{"compound": "Ca2 Ge1 N2", "space_group": "Cmce", "method": "DFT-r2SCAN", "reflectance at 450 nm [%]": 22, "reflectance at 550 nm [%]": 19, "reflectance at 633 nm [%]": 19, "reflectance at 650 nm [%]": 19}
{"compound": "Ca1 Fe6 Ge6", "space_group": "P6/mmm", "method": "DFT-r2SCAN", "reflectance at 450 nm [%]": 47, "reflectance at 550 nm [%]": 51, "reflectance at 633 nm [%]": 51, "reflectance at 650 nm [%]": 51}
{"compound": "La1 Ni3 Rh2", "space_group": "Cmmm", "method": "DFT-r2SCAN", "reflectance at 450 nm [%]": 60, "reflectance at 550 nm [%]": 66, "reflectance at 633 nm [%]": 68, "reflectance at 650 nm [%]": 68}
{"compound": "Ir1 Ni1 Si2", "space_group": "Pmc2_1", "method": "DFT-r2SCAN", "reflectance at 450 nm [%]": 45, "reflectance at 550 nm [%]": 45, "reflectance at 633 nm [%]": 47, "reflectance at 650 nm [%]": 47}
{"compound": "B2 Rh6 Si1", "space_group": "Immm", "method": "DFT-r2SCAN", "reflectance at 450 nm [%]": 58, "reflectance at 550 nm [%]": 57, "reflectance at 633 nm [%]": 57, "reflectance at 650 nm [%]": 57}
{"compound": "SrNiAl9", "space_group": "P63/mmc", "method": "DFT-r2SCAN", "reflectance at 450 nm [%]": 73, "reflectance at 550 nm [%]": 68, "reflectance at 633 nm [%]": 68, "reflectance at 650 nm [%]": 68}
{"compound": "GaAlO2", "space_group": "R-3m", "method": "DFT-r2SCAN", "reflectance at 450 nm [%]": 47, "reflectance at 550 nm [%]": 45, "reflectance at 633 nm [%]": 36, "reflectance at 650 nm [%]": 35}
{"compound": "Al2 Sc3 Zn9", "space_group": "Immm", "method": "DFT-r2SCAN", "reflectance at 450 nm [%]": 50, "reflectance at 550 nm [%]": 54, "reflectance at 633 nm [%]": 56, "reflectance at 650 nm [%]": 57}
{"compound": "Ni1 Ru1 Zr2", "space_group": "P4/mmm", "method": "DFT-r2SCAN", "reflectance at 450 nm [%]": 43, "reflectance at 550 nm [%]": 50, "reflectance at 633 nm [%]": 50, "reflectance at 650 nm [%]": 51}
{"compound": "C2 Nb4 P1 S1", "space_group": "P-6m2", "method": "DFT-r2SCAN", "reflectance at 450 nm [%]": 45, "reflectance at 550 nm [%]": 48, "reflectance at 633 nm [%]": 53, "reflectance at 650 nm [%]": 56}
{"compound": "Ga6 Mg1 Zn5", "space_group": "P2/m", "method": "DFT-r2SCAN", "reflectance at 450 nm [%]": 90, "reflectance at 550 nm [%]": 88, "reflectance at 633 nm [%]": 87, "reflectance at 650 nm [%]": 86}
{"compound": "Ba1 Pd1 Sc1 Se3", "space_group": "P2_1/m", "method": "r2SCAN+rVV10", "reflectance at 450 nm [%]": 32, "reflectance at 550 nm [%]": 29, "reflectance at 633 nm [%]": 25, "reflectance at 650 nm [%]": 24}